ordered LiCu3Zr0.5Ti0.5Te4 in F-43m; GGA-PBEsol; strong-absorption onset (α = 10 μm⁻¹) 1.719 eV; reflectance R at λ = 589 nm 41.03 %; n at 589 nm 4.021; Im(ñ) at 589 nm 1.436; n at 193 nm 1.904; Im(ñ) at 193 nm 1.968
Zr2Sc6O in C2/m, (100) facet, 5.8 Å thick; LDA (remark: doubtful: it includes the strain energy of another functional's geometry); surface energy γ 1.47 J/m^2